Simulation summary

Q: What does r²SCAN give for D0a Cu3Ti?
A: The mean atomic volume is 12.6 Å3/atom.